At the TASK on r²SCAN geometries level, β-phase Ga2O3 (C2/m) at a doping level of 1.6×10²¹ cm⁻³ (I substituting for 2.78% of the O atoms) (periodic array of neutral dopants, site beside 3 Ga (1 of them tetrahedral), at the undoped r2SCAN lattice, no spin-orbit coupling) (remark: the same calculation in HSE06 missed its lab check; forms that distort the whole host were lower) shows a calculated change in the band gap (undoped host with as many electrons in jellium) of -0.056 eV, a rise of the absorption edge (undoped host with as many electrons in jellium) of 1.247 eV, an optical effective mass (undoped host with as many electrons in jellium) of 0.490 m_e and a unscreened plasma energy (undoped host with as many electrons in jellium) of 2.11 eV.
At the DFT-r2SCAN level, the Ti-F pair (Ti_Hf–F_i) in baddeleyite-type hafnium oxide (in its lowest form at each charge) (remark: not checked against measurements) shows a relaxation volume (charge -2, Fermi level at the valence band top) of 2.8 Å³ and a relaxation volume (charge -2, Fermi level at the conduction band bottom) of 1.1 Å³.
At the HISS + transition-state theory with r²SCAN prefactors level, interstitial H in amorphous In-Zn oxide (In:Zn = 2:1) (168-atom sample no. 5) (remark: a learned potential made the glass; the activation energy is too high, to judge by measurements) shows a log10 of the defect's diffusivity in cm²/s (charge +1, at 100 °C) of -20.0, a log10 of the defect's diffusivity in cm²/s (charge +1, at 200 °C) of -16.0, a log10 of the defect's diffusivity in cm²/s (charge +1, at 300 °C) of -13.4 and a log10 of the defect's diffusivity in cm²/s (charge +1, at 400 °C) of -11.5.
At the LAK on r²SCAN geometries level, an O atom (bonded to 2 In and 1 Ga; 3.99 Å from the defect) at interstitial H (charge -1; as H on metal; nearest metals Zn at 1.6 Å, In at 2.0 Å, In at 3.3 Å, Ga at 3.4 Å and In at 3.6 Å) in amorphous In-Ga-Zn oxide (In:Ga:Zn = 2:2:1) (remark: such values missed their lab check; a learned potential made the glass; usually not the lowest form at this charge; includes a lasting rearrangement of the glass; the sign means little, as η is near 1) shows a quadrupole coupling C_Q of ¹⁷O of -3.56 MHz.